Simulation summary

| crystal | symmetry | case | theory | remark | result |
|---|---|---|---|---|---|
| amorphous In-Zn oxide (In:Zn = 5:1) | - | O atom (bonded to 4 In; 2.78 Å from the defect) at an O vacancy (charge +2; the missing O was bonded to 4 In; nearest metals In at 2.1 Å, In at 2.4 Å, In at 2.6 Å, In at 3.1 Å and In at 3.1 Å) | DFT-r2SCAN | such values missed their lab check; a learned potential made the glass | quadrupole coupling C_Q of ¹⁷O 3.19 MHz; field-gradient asymmetry η 0.56 |
| CH3CH2I* → CH2CH2I* + H* on Ru(0001) precovered with 1.3 cod nm⁻² | - | 1.59 nm² cell, cod: 1,5-cyclooctadiene | harmonic transition-state theory on optB88-vdW//rev-vdW-DF2 | the same calculation in rev-vdW-DF2 missed its lab check on clean surfaces' barriers; the saddle is mainly another motion than the bond's breaking; may be too fast, as any rise to the separated fragments isn't counted; a reactant or product has no intact minimum; further bonds break past the saddle | log10 of the forward rate constant in s⁻¹ (200 °C) 12.5; log10 of the forward rate constant in s⁻¹ (300 °C) 12.6; log10 of the forward rate constant in s⁻¹ (400 °C) 12.7 |
| clean (110) surface of AlAs | - | neutral Ga atom on Al's site, 1.36 nm² cell | HSE06-D3(BJ)//r²SCAN+rVV10 | r2SCAN+rVV10 missed its lab check | segregation energy from the sixth atomic layer to the top atomic layer (negative if favourable) -0.21 eV; segregation energy from the sixth atomic layer to the second atomic layer (negative if favourable) 0.04 eV; segregation energy from the sixth atomic layer to the third atomic layer (negative if favourable) -0.01 eV; segregation energy from the sixth atomic layer to the fourth atomic layer (negative if favourable) 0.00 eV |
| H interstitial (H_i) near the interface, nitrided SiO2 on 4H-SiC polar faces | - | 4.7 Å into the 4H-SiC from interface 2, the C face, (000-1), of 4H-SiC against nitrided SiO2, bonded to 1 C at charge +1, bonded to 4 Si at charge -1, Fermi level at the VBM of 4H-SiC, against H2 molecules | DFT-HSE06 | one site in one model; its depth differs with its charge; not checked against measurements | formation energy (charge -1) 4.26 eV |
| amorphous multicomponent oxide with In, Ga and Zn cations in a mole ratio of 1:3:6 | - | O atom (bonded to 1 Ga and 3 Zn; 3.14 Å from the defect) at interstitial H (charge -1; as H on metal; nearest metals Zn at 1.6 Å, Zn at 1.8 Å, Zn at 2.6 Å, Ga at 2.9 Å and Ga at 3.4 Å) | DFT-r2SCAN | such values missed their lab check; a learned potential made the glass; usually not the lowest form at this charge; includes a lasting rearrangement of the glass | quadrupole coupling C_Q of ¹⁷O -2.92 MHz; field-gradient asymmetry η 0.88 |
| MgO | Fm-3m | Al on Mg's site next to B on Mg's site, charge +1, Cs symmetry, local vibrational mode: the highest of 3 | DFT-r2SCAN | its lab check passed, but had no case like this | isotope shift of the harmonic wavenumber (¹⁰B in place of ¹¹B at the defect's B) 26.1 cm-1 |
| Mo3Si (trimolybdenum silicide) | Pm-3n | Sb impurity, rich limits set by the pure elements or spontaneous vacancies, ignoring other compounds | PBEsol on r²SCAN geometries | the same calculation in r2SCAN missed its lab check; this route is in doubt | equilibrium activation energy of diffusion by Mo vacancies, from its most stable site (Mo-rich) 6.71 eV; equilibrium activation energy of diffusion by Mo vacancies, from its most stable site (Si-rich) 4.24 eV |
| (2×1)-reconstructed Si0.5Ge0.5(100) surface with each dimer atom terminated by one hydrogen atom | - | etch step (*Ge)2(*SiH)Ge• + CH2F2(g) → (*Ge)2(*SiH)GeF + CH2F(g) (the dangling bond taking F from CH2F2), 1.22 nm² cell | RPBE//r²SCAN+rVV10 | r2SCAN+rVV10 missed its lab check on barriers; one random arrangement of the alloy; semilocal DFT tends to lower or remove radicals' barriers | activation barrier (from the adsorbed state) 1.02 eV; transition-state energy (relative to the separated reactants) 1.19 eV; reverse barrier (from the adsorbed products) 0.61 eV; overall barrier (largest rise from any state to a later one, desorption included) 1.19 eV |
| C-type yttria | - | scandium on the yttrium site, charge +1, spin 1/2, on the Y site with 6 O at a mean 2.28 Å, about C1 symmetry, nucleus: O with 1 Sc at 2.29 Å and 3 Y at 2.34 to 2.64 Å, with the most spin | DFT-HSE06 | - | isotropic ¹⁷O hyperfine coupling a -39.2 MHz; axial ¹⁷O hyperfine coupling b (A∥ = a + 2b) -115 MHz; quadrupole coupling eQVzz/h of ¹⁷O -14.7 MHz; field-gradient asymmetry η 0.08; net spin on the atom (in its Voronoi cell) 0.792 electrons; net s spin on the atom (in its PAW sphere) 0.011 electrons |
| wurtzite GaN | P63mc | Ge on Ga's site next to interstitial N, charge +1, C1 but nearly Cs symmetry, local vibrational mode: the 4th highest of 4, in a phonon gap | DFT-r2SCAN | its lab check passed, but had no case like this | isotope shift of the harmonic wavenumber (¹⁵N in place of ¹⁴N at the defect's N) -5.6 cm-1; isotope shift of the harmonic wavenumber (¹⁵N in place of ¹⁴N at an N 1.34 Å from the defect's N) -5.4 cm-1 |
| Al2SbAs | P-4m2 | I on Sb's site, an ordered alloy | DD-RSH-CAM | - | distance from the I atom to its nearest neighbour, Al (charge 0) 2.63 Å; displacement of the I atom from the lattice site (charge 0) 0.84 Å |
| diffusion of the pair of substitutional S and a vacancy on Si sites along the coincidence interface of C54 TiSi2(001) with N-terminated wurtzite AlN(000-1) | - | matched at 4:9 surface cells, rotated by 0.1°, AlN strained by 2.5% and 1.9%, with a the shortest axis and c the longest | DFT-PBEsol | the same calculation in r2SCAN missed its lab check; an idealized interface | migration barrier (along [110]) 2.31 eV; migration barrier (in the plane, perpendicular to [110]) 2.31 eV; migration barrier in the easiest direction minus the bulk's 1.33 eV; migration barrier in the easiest direction minus the bulk's, plus the segregation energy -0.75 eV |
| F-43m phase of ZnSe with Li-for-Zn substitution at 6.25% of the Zn positions (doping level 1.4×10²¹ cm⁻³) | - | periodic array of neutral dopants, at the undoped r2SCAN lattice, no spin-orbit coupling | DFT-r2SCAN | not checked against measurements | Fermi level below the valence band edge 0.208 eV; Fermi level below the conduction band edge 2.203 eV |
| the reaction CHCCHCHCCH* → CHCCHCHCC* + H* on Rh(100) | - | - | optB88-vdW//rev-vdW-DF2 | not checked against measurements | reaction energy (each species adsorbed separately) 0.14 eV |
| SiH3Cl on Co/Si-terminated CoSi(100) with 4.3 preadsorbed PF3 per nm² | - | 1.17 nm² cell | rev-vdW-DF2 | a rough estimate, and no saddle; the path's top lies elsewhere | energy to press the molecule through the layer, relative to the gas 0.25 eV |
| W(100) without adsorbates | - | one impact of a neutral 25 eV He atom, incident along the normal, on a line that passes 1.86 Å from W at the top and 1.91 Å from W at the top, slab at 0 K, depths below the host's highest atom, negative above it | r²SCAN molecular dynamics | one trajectory, not a mean | kinetic energy of the projectile (at 0.4 fs) 24.93 eV; kinetic energy of the projectile (at 2.3 fs) 24.78 eV; kinetic energy of the projectile (at 4.1 fs) 24.40 eV; kinetic energy of the projectile (at 6 fs) 23.62 eV; kinetic energy of the projectile (at 8 fs) 22.07 eV; kinetic energy of the projectile (at 10 fs) 19.53 eV |